DFT results

tetragonal Sc₂O₂Se (I4/mmm) | r2SCAN shifted to the HSE06 gap | refractive index at 589 nm (across c): 2.86 | refractive index at 589 nm (along c): 2.48
C6H4N2S3 (Cc) | r2SCAN+rVV10 shifted to the HSE06 gap | refractive index at 589 nm (at 47° from c): 1.85 | refractive index at 589 nm (along b): 2.03 | refractive index at 589 nm (at 43° from a): 2.12
rhombohedral CuFe₂(PO₄)₃ (R-3c) | r2SCAN+U shifted to the HSE06 gap | refractive index at 589 nm (across c): 1.16 | refractive index at 589 nm (along c): 1.35
USbS4 (C2/m) | r2SCAN+rVV10 shifted to the HSE06 gap | refractive index at 589 nm (perpendicular to the bc plane): 2.74 | refractive index at 589 nm (along b): 3.47 | refractive index at 589 nm (along c): 3.78
rhombohedral Sb₂(PO₄)₃ (R-3) | r2SCAN shifted to the HSE06 gap | refractive index at 589 nm (across c): 1.80 | refractive index at 589 nm (along c): 1.79
LuRhF7 (P21) | r2SCAN shifted to the HSE06 gap | refractive index at 589 nm (along b): 1.89 | refractive index at 589 nm (at 4° from a): 1.95 | refractive index at 589 nm (nearly perpendicular to the ab plane): 2.14
monoclinic MnF₄ (manganese(IV) fluoride) (P2₁/c) | r2SCAN+U+rVV10 shifted to the HSE06 gap | refractive index at 589 nm (at 38° from c): 1.72 | refractive index at 589 nm (along b): 1.77 | refractive index at 589 nm (at 34° from a): 1.79
Sc2Ti2O5S2 (I4/mmm) | r2SCAN shifted to the HSE06 gap | refractive index at 589 nm (across c): 2.73 | refractive index at 589 nm (along c): 2.76
orthorhombic La₂Nb₃O₈S₂ (Pnnm) | r2SCAN shifted to the HSE06 gap | refractive index at 589 nm (along a): 2.44 | refractive index at 589 nm (along b): 2.44 | refractive index at 589 nm (along c): 2.94
paraelectric LiNbO3 (R-3c) | r2SCAN shifted to the HSE06 gap | refractive index at 589 nm (across c): 2.34 | refractive index at 589 nm (along c): 2.42 [expt.: LiNbO3 (R3c): refractive index = 2.3 (at 600 nm, in the basal plane, 298 K), refractive index = 2.23 (single crystal, at 589 nm, along c)]
monoclinic BaCrSeO₆ (C2) | r2SCAN shifted to the HSE06 gap | refractive index at 589 nm (at 19° from c): 1.92 | refractive index at 589 nm (at 9° from b): 2.06 | refractive index at 589 nm (at 22° from a): 2.12
monoclinic CaIrVO₆ (calcium iridium vanadium oxide) (C2/c) | r2SCAN shifted to the HSE06 gap | refractive index at 589 nm (at 8° from c): 2.57 | refractive index at 589 nm (at 17° from a): 3.73 | refractive index at 589 nm (at 14° from b): 3.99
trigonal Cs₃RbCr₂O₈ (cesium rubidium chromium oxide) (P-3m1) | r2SCAN shifted to the HSE06 gap | refractive index at 589 nm (across c): 1.85 | refractive index at 589 nm (along c): 1.87
CsBaCo2Br8 (P-1) | r2SCAN+U+rVV10 shifted to the HSE06 gap | refractive index at 589 nm (at 41° from c): 1.64 | refractive index at 589 nm (at 56° from c): 1.79 | refractive index at 589 nm (at 31° from a): 2.19
orthorhombic RbLi₂Be₂H₇ (rubidium lithium beryllium hydride) (Pnma) | r2SCAN shifted to the HSE06 gap | refractive index at 589 nm (along a): 1.67 | refractive index at 589 nm (along b): 1.68 | refractive index at 589 nm (along c): 1.66
Na2Mg3H8 (C2/m) | r2SCAN shifted to the HSE06 gap | refractive index at 589 nm (nearly perpendicular to the bc plane): 1.72 | refractive index at 589 nm (at 5° from c): 1.76 | refractive index at 589 nm (along b): 1.78
triclinic In₂(SO₄)₃·5H₂O (P-1) | r2SCAN+rVV10 shifted to the HSE06 gap | refractive index at 589 nm (at 24° from a): 1.57 | refractive index at 589 nm (at 21° from c): 1.57 | refractive index at 589 nm (at 24° from b): 1.58
orthorhombic Sc₃BO₆ (Cmc2₁) | r2SCAN shifted to the HSE06 gap | refractive index at 589 nm (along a): 2.02 | refractive index at 589 nm (along b): 1.98 | refractive index at 589 nm (along c): 2.02
monoclinic Cs₃UBr₂Cl₆ (C2/m) | r2SCAN+U shifted to the HSE06 gap | refractive index at 589 nm (at 28° from c): 1.91 | refractive index at 589 nm (along b): 1.94 | refractive index at 589 nm (at 27° from a): 2.21
rutile-type calcium dibromide (P4₂/mnm) | r2SCAN+rVV10 shifted to the HSE06 gap | refractive index at 589 nm (across c): 1.76 | refractive index at 589 nm (along c): 1.79
Li4InSbO6 (C2) | r2SCAN shifted to the HSE06 gap | refractive index at 589 nm (perpendicular to the ab plane): 1.82 | refractive index at 589 nm (along a): 1.85 | refractive index at 589 nm (along b): 1.85
BeGa2Te4 (I-4) | r2SCAN shifted to the HSE06 gap + SOC | refractive index at 589 nm (across c): 3.51 | refractive index at 589 nm (along c): 3.43
monoclinic C₁₇H₁₆INO₂ (P2₁) | r2SCAN+rVV10 shifted to the HSE06 gap | refractive index at 589 nm (at 14° from a): 1.82 | refractive index at 589 nm (along b): 1.83 | refractive index at 589 nm (at 26° from c): 1.91
triclinic C₁₀H₁₂Cl₂CuN₄O₂ (P-1) | r2SCAN+rVV10 shifted to the HSE06 gap | refractive index at 589 nm (at 18° from a): 1.63 | refractive index at 589 nm (at 41° from b): 1.85 | refractive index at 589 nm (at 42° from c): 1.93
triclinic AgCuCl₆ (silver copper chloride) (P-1) | r2SCAN+rVV10 shifted to the HSE06 gap | refractive index at 589 nm (along b): 0.29 | refractive index at 589 nm (at 55° from a): 1.73 | refractive index at 589 nm (at 31° from c): 2.20
rhombohedral V₃MoO₆ (vanadium molybdenum oxide) (R3) | r2SCAN+U shifted to the HSE06 gap | refractive index at 589 nm (across c): 2.71 | refractive index at 589 nm (along c): 2.73
C14H16FN5O3 (P-1) | r2SCAN+rVV10 shifted to the HSE06 gap | refractive index at 589 nm (at 35° from a): 1.55 | refractive index at 589 nm (at 7° from c): 1.95 | refractive index at 589 nm (at 36° from b): 2.20
triclinic C₁₀H₆N₂O₄ (P-1) | r2SCAN+rVV10 shifted to the HSE06 gap | refractive index at 589 nm (at 27° from a): 1.54 | refractive index at 589 nm (at 33° from b): 2.26 | refractive index at 589 nm (at 57° from c): 2.52
RbLiPuO3 (P21/m) | r2SCAN shifted to the HSE06 gap | refractive index at 589 nm (at 33° from c): 1.73 | refractive index at 589 nm (at 51° from a): 2.00 | refractive index at 589 nm (along b): 2.05
Bi2InNbO7 (Imma) | r2SCAN shifted to the HSE06 gap | refractive index at 589 nm (along a): 2.61 | refractive index at 589 nm (along b): 2.54 | refractive index at 589 nm (along c): 2.52
Co3Mn3Sb2O16 (P1) | r2SCAN+U shifted to the HSE06 gap | refractive index at 589 nm (at 10° from c): 2.43 | refractive index at 589 nm (at 52° from a): 2.58 | refractive index at 589 nm (at 21° from b): 2.67
tetragonal As₂O₃ (arsenious oxide) (P4₂/n) | r2SCAN+rVV10 shifted to the HSE06 gap | refractive index at 589 nm (across c): 1.97 | refractive index at 589 nm (along c): 1.83 [expt.: As2O3 (claudetite): refractive index = 1.92 (at 589 nm, anisotropic crystal); As2O3 (cubic (arsenolite), Fd-3m): refractive index = 1.755 (single crystal, at 589 nm)]